DFT results

NaSn₂As₂ [#166] by DFT (r2SCAN) -> spin polarisation of the current, negative for the minority spin 0.00 %, lowest plasma frequency of any direction 1.93 eV, highest plasma frequency of any direction 2.99 eV, resistivity times mean free path 34.6 10⁻¹⁶ Ω m², resistivity times mean free path, along the best axis 29.0 10⁻¹⁶ Ω m², resistivity times mean free path, along the worst axis 55.9 10⁻¹⁶ Ω m²
Bi₃Se₄ [#166] by DFT (r2SCAN) -> spin polarisation of the current, negative for the minority spin 0.00 %, lowest plasma frequency of any direction 2.18 eV, highest plasma frequency of any direction 3.67 eV, resistivity times mean free path 28.3 10⁻¹⁶ Ω m², resistivity times mean free path, along the best axis 23.8 10⁻¹⁶ Ω m², resistivity times mean free path, along the worst axis 45.8 10⁻¹⁶ Ω m²
BaNb₃O₆ [#182] by DFT (r2SCAN) -> spin polarisation of the current, negative for the minority spin 0.00 %, lowest plasma frequency of any direction 0.14 eV, highest plasma frequency of any direction 2.44 eV, resistivity times mean free path 41.4 10⁻¹⁶ Ω m², resistivity times mean free path, along the best axis 27.7 10⁻¹⁶ Ω m², root-mean-square Fermi velocity 2.94 10⁵ m/s
CdHf₃N₄ [#221] by DFT (r2SCAN) -> spin polarisation of the current, negative for the minority spin 0.00 %, lowest plasma frequency of any direction 6.37 eV, highest plasma frequency of any direction 6.37 eV, resistivity times mean free path 13.2 10⁻¹⁶ Ω m², resistivity times mean free path, along the best axis 13.2 10⁻¹⁶ Ω m², resistivity times mean free path, along the worst axis 13.2 10⁻¹⁶ Ω m²
HfZrN2 [R-3m] by DFT (r2SCAN) -> spin polarisation of the current, negative for the minority spin 0.00 %, lowest plasma frequency of any direction 7.08 eV, highest plasma frequency of any direction 8.14 eV, resistivity times mean free path 7.9 10⁻¹⁶ Ω m², resistivity times mean free path, along the best axis 7.5 10⁻¹⁶ Ω m², resistivity times mean free path, along the worst axis 9.1 10⁻¹⁶ Ω m²
ScAu₃ [#139] by DFT (r2SCAN) -> spin polarisation of the current, negative for the minority spin 0.00 %, lowest plasma frequency of any direction 4.56 eV, highest plasma frequency of any direction 5.46 eV, resistivity times mean free path 13.2 10⁻¹⁶ Ω m², resistivity times mean free path, along the best axis 12.1 10⁻¹⁶ Ω m², resistivity times mean free path, along the worst axis 16.3 10⁻¹⁶ Ω m²
Sc₃SbTe₂ [#71] by r2SCAN+rVV10 -> spin polarisation of the current, negative for the minority spin 0.00 %, root-mean-square Fermi velocity 5.22 10⁵ m/s, lowest plasma frequency of any direction 3.71 eV, resistivity times mean free path 15.4 10⁻¹⁶ Ω m², resistivity times mean free path, along the best axis 13.5 10⁻¹⁶ Ω m², resistivity times mean free path, along the worst axis 18.2 10⁻¹⁶ Ω m²
Rb₄Bi₄O₁₁F [#123] by r2SCAN+rVV10 -> spin polarisation of the current, negative for the minority spin 0.00 %, root-mean-square Fermi velocity 8.05 10⁵ m/s, lowest plasma frequency of any direction 1.38 eV, resistivity times mean free path 61.7 10⁻¹⁶ Ω m², resistivity times mean free path, along the best axis 47.8 10⁻¹⁶ Ω m², resistivity times mean free path, along the worst axis 146.1 10⁻¹⁶ Ω m²
SnTe₄ [#166] by DFT (r2SCAN) -> spin polarisation of the current, negative for the minority spin 0.00 %, lowest plasma frequency of any direction 2.69 eV, highest plasma frequency of any direction 2.98 eV, resistivity times mean free path 41.8 10⁻¹⁶ Ω m², resistivity times mean free path, along the best axis 39.4 10⁻¹⁶ Ω m², resistivity times mean free path, along the worst axis 47.6 10⁻¹⁶ Ω m²
Mg₂TiNi₂ [#164] by DFT (r2SCAN) -> spin polarisation of the current, negative for the minority spin 0.00 %, lowest plasma frequency of any direction 3.68 eV, highest plasma frequency of any direction 4.90 eV, resistivity times mean free path 10.9 10⁻¹⁶ Ω m², resistivity times mean free path, along the best axis 9.6 10⁻¹⁶ Ω m², resistivity times mean free path, along the worst axis 15.3 10⁻¹⁶ Ω m²
Zn₃Al [#221] by DFT (r2SCAN) -> spin polarisation of the current, negative for the minority spin 0.00 %, lowest plasma frequency of any direction 11.42 eV, highest plasma frequency of any direction 11.42 eV, resistivity times mean free path 6.3 10⁻¹⁶ Ω m², resistivity times mean free path, along the best axis 6.3 10⁻¹⁶ Ω m², resistivity times mean free path, along the worst axis 6.3 10⁻¹⁶ Ω m²
AlB2-type HfB2 [P6/mmm] by DFT (r2SCAN) -> spin polarisation of the current, negative for the minority spin 0.00 %, lowest plasma frequency of any direction 4.72 eV, highest plasma frequency of any direction 4.92 eV, resistivity times mean free path 21.9 10⁻¹⁶ Ω m², resistivity times mean free path, along the best axis 21.3 10⁻¹⁶ Ω m², resistivity times mean free path, along the worst axis 23.3 10⁻¹⁶ Ω m²
Hf3Ge [P42/n] by DFT (r2SCAN) -> spin polarisation of the current, negative for the minority spin 0.00 %, lowest plasma frequency of any direction 1.22 eV, highest plasma frequency of any direction 2.51 eV, resistivity times mean free path 31.4 10⁻¹⁶ Ω m², resistivity times mean free path, along the best axis 16.7 10⁻¹⁶ Ω m², resistivity times mean free path, along the worst axis 55.9 10⁻¹⁶ Ω m²
Ba₄Hf₃TaO₁₂ [#229] by DFT (r2SCAN) -> spin polarisation of the current, negative for the minority spin 0.00 %, lowest plasma frequency of any direction 2.55 eV, highest plasma frequency of any direction 2.55 eV, resistivity times mean free path 32.7 10⁻¹⁶ Ω m², resistivity times mean free path, along the best axis 32.7 10⁻¹⁶ Ω m², resistivity times mean free path, along the worst axis 32.7 10⁻¹⁶ Ω m²
Ta2Pb2CS2 [R-3m] by DFT (r2SCAN) -> spin polarisation of the current, negative for the minority spin 0.00 %, lowest plasma frequency of any direction 2.62 eV, highest plasma frequency of any direction 5.83 eV, resistivity times mean free path 16.2 10⁻¹⁶ Ω m², resistivity times mean free path, along the best axis 13.4 10⁻¹⁶ Ω m², resistivity times mean free path, along the worst axis 28.0 10⁻¹⁶ Ω m²
cubic perovskite KBiO3 [Pm-3m] by DFT (r2SCAN) -> spin polarisation of the current, negative for the minority spin 0.00 %, lowest plasma frequency of any direction 2.52 eV, highest plasma frequency of any direction 2.52 eV, resistivity times mean free path 34.7 10⁻¹⁶ Ω m², resistivity times mean free path, along the best axis 34.7 10⁻¹⁶ Ω m², resistivity times mean free path, along the worst axis 34.7 10⁻¹⁶ Ω m²
AuGe [#65] by DFT (r2SCAN) -> spin polarisation of the current, negative for the minority spin 0.00 %, lowest plasma frequency of any direction 0.88 eV, highest plasma frequency of any direction 4.50 eV, resistivity times mean free path 35.0 10⁻¹⁶ Ω m², resistivity times mean free path, along the best axis 19.9 10⁻¹⁶ Ω m², resistivity times mean free path, along the worst axis 346.5 10⁻¹⁶ Ω m²